Computed values

compound; space group; theory; result
Sc2Se2Te; No. 166; HSE; theoretical band-gap energy 1.75 eV
ZnGe3O4; Pmm2; r2SCAN+rVV10; theoretical minimum direct energy gap 2.106 eV